Computed values

Calculations on O_{N} in V4In2CN (space group P-3m1, trigonal) (1-in-4 replacement) with HSE12s (remark: doubtful: the cells may differ in a second way, such as a distortion that only some of them made, so their differences needn't come from the stated change) yield a N(E) within ~0.4 eV of EF of 0.428 states/eV per atom.
With hybrid DFT (HSE06), we obtain for Au3Ag4In5 (space group Cm, monoclinic) a N(E) within ~0.4 eV of EF of 0.242 states/eV per atom.
Calculations on Sc3Ir2Cu (space group P4/mmm, tetragonal) with DFT-PBEsol yield a N(E) within ~0.4 eV of EF of 0.496 states/eV per atom.
With DFT-PBEsol, we obtain for ZrAl3 (space group C2/m, monoclinic) a N(E) within ~0.4 eV of EF of 0.261 states/eV per atom.
With hybrid DFT (HSE06), we obtain for Se_{Cu} in SrCuO2 (space group Cmcm, orthorhombic) (1-in-8 replacement) a N(E) within ~0.4 eV of EF of 0.129 states/eV per atom.
With optB88-vdW, we obtain for Br_{Te} in ScPd5Te (space group P4/mmm, tetragonal) (1-in-4 replacement) a N(E) within ~0.4 eV of EF of 0.475 states/eV per atom.
Calculations on Ta2VRh (space group P42/mmc, tetragonal) with hybrid DFT (HSE06) yield a N(E) within ~0.4 eV of EF of 0.547 states/eV per atom.
Calculations on neutral v_{N} (next to 1 Ta and 5 Zr) in Zr3TaN2 (space group Cmcm, orthorhombic) (calculated in a cell of 24 atoms) with HISS yield a N(E) within ~0.4 eV of EF of 0.368 states/eV per atom.
With r2SCAN+SOC, we obtain for TaPt12Al3 (space group P4/mmm) a N(E) within ~0.4 eV of EF of 0.427 states/eV per atom.
With DFT (LDA), we obtain for neutral O_{i} in Sc2BiO (space group P4/nmm, tetragonal) (calculated in a cell of 32 atoms) a N(E) within ~0.4 eV of EF of 0.417 states/eV per atom.
With HSE12s, we obtain for Fe2NiB2 (space group P4/mbm, tetragonal) a N(E) within ~0.4 eV of EF of 0.195 states/eV per atom, a spin polarization near the Fermi level of -36.91 % and a highest spin magnetic moment among all atomic sites of 3.010 μB.
Calculations on Al_{Co} in Ti3NbRu3Co (space group Amm2, orthorhombic) (1-in-4 replacement) with DFT (r2SCAN) yield a N(E) within ~0.4 eV of EF of 0.462 states/eV per atom, a spin polarization near the Fermi level of 21.54 %, a total spin moment per cell of 5.459 μB and a highest spin magnetic moment among all atomic sites of 1.667 μB.
Calculations on a neutral W vacancy in ZrTa2WC4 (space group I-4m2) (32-atom cell) with hybrid DFT (HSE06) yield a N(E) within ~0.4 eV of EF of 0.242 states/eV per atom.
Calculations on ScPdIn5 (space group P4/mmm, tetragonal) with hybrid DFT (HSE06) yield a N(E) within ~0.4 eV of EF of 0.334 states/eV per atom.
Calculations on Sn_{As} in MgRuAs (space group Pnma, orthorhombic) (1-in-8 replacement) with LAK yield a N(E) within ~0.4 eV of EF of 0.396 states/eV per atom.
Calculations on La2CoZnBi (space group P4/mmm) with MS-PBEl yield a N(E) within ~0.4 eV of EF of 0.419 states/eV per atom.
Calculations on Hf4TaSSe9 (space group P1) with rVV10 yield a N(E) within ~0.4 eV of EF of 0.280 states/eV per atom.
With HSE06+D3(BJ), we obtain for a neutral S vacancy (site 4 of 6) in NbW3S6Te2 (space group Cm) (24-atom cell) a N(E) within ~0.4 eV of EF of 0.262 states/eV per atom.
Calculations on I_{Te} (4-fold site) in Rh3Te8 (space group R-3, rhombohedral) (1-in-24 replacement) with vdW-DF-cx yield a N(E) within ~0.4 eV of EF of 0.355 states/eV per atom.
Calculations on CoPdNi4 (space group C2/m) with DFT (LDA) yield a N(E) within ~0.4 eV of EF of 1.418 states/eV per atom, a spin polarization near the Fermi level of -64.10 % and a highest spin magnetic moment among all atomic sites of 1.740 μB.
With optB88-vdW, we obtain for PdAl2 (space group Pnma, orthorhombic) a N(E) within ~0.4 eV of EF of 0.242 states/eV per atom.
Calculations on Ba_{K} (8-fold site) in K3ZnF6 (space group I4/m, tetragonal) (1-in-9 replacement) with r2SCAN+D3(BJ)-ATM+SOC yield a N(E) within ~0.4 eV of EF of 0.526 states/eV per atom.
Calculations on neutral v_{Mg} (site 2 of 4) in Mg6ZnGa (space group Amm2, orthorhombic) (calculated in a cell of 32 atoms) with DFT-PBEsol yield a N(E) within ~0.4 eV of EF of 0.362 states/eV per atom.
With rVV10, we obtain for neutral H_{i} in ZrPtSe2Te2 (space group P-3m1, trigonal) (calculated in a cell of 24 atoms) a N(E) within ~0.4 eV of EF of 0.260 states/eV per atom.